DFT results

amorphous SiO$_2$ terminated with 2.1 OSiMe3 and 2.1 OH per nm², O atom (in C2H4O; bonded to C, and to Si of the surface) of reacted MeCHO (turned into C3H7O (with CH3 from the slab, on Si)), 0.69 nm⁻² coverage by r²SCAN ΔSCF on r²SCAN+rVV10 geometries (remark: its lab check passed, but had no case like this; one small patch, and a learned potential made the glass; the surface is metastable, as it has a lower form; other products may be lower) => O 1s binding energy (referenced to the vacuum level of the adsorbate-free surface, calibrated to one measured line) 536.57 eV, O 1s CLS relative to the substrate component -1.01 eV, initial-state contribution to the O 1s core-level shift relative to the substrate peak -0.99 eV, final-state term of ΔE$_B$(O 1s) relative to the substrate peak -0.02 eV
hydroxylated monoclinic HfO2(-111), with 2.3 terminal OH and 2.3 bridging OH per nm², O atom (in C6H15O3Ti; bonded to H and Ti, and to Hf of the surface) of the adsorbed product of the step O-Ti(OiPr)3* + H2O → O-Ti(OH)(OiPr)2* + iPrOH (earlier: Ti(OiPr)4 binds at O-H and loses OiPr as iPrOH), coverage 0.76 per nm² by HSE06 ΔSCF on r²SCAN+rVV10 geometries (remark: its lab check passed, but had no case like this; the product may have lower forms) => O 1s binding energy (referenced to the vacuum level of the adsorbate-free surface, calibrated to one measured line) 537.26 eV, O 1s CLS relative to the substrate component 2.07 eV
hydroxylated wurtzite ZnO(0001) surface with 5.6 OH per nm² in bridge sites, surface O atom (bonded to 2 H and Zn; donating an H bond to Cl, donating an H bond to O; 0.6 Å above the adsorbate-free surface's top heavy atom) beside reacted HCl (split into Cl (on Zn) and H (on O)), 0.92 nm⁻² coverage by r²SCAN ΔSCF on r²SCAN+rVV10 geometries (remark: its lab check passed, but had no case like this; the slab has an unscreened polarization field; the slab's own field lowers the top's lines by roughly 0.2 eV against the substrate's; other products may be lower) => O 1s binding energy (referenced to the vacuum level of the adsorbate-free surface, calibrated to one measured line) 536.35 eV, O 1s CLS relative to the substrate component 3.08 eV, initial-state contribution to the O 1s core-level shift relative to the substrate peak 1.27 eV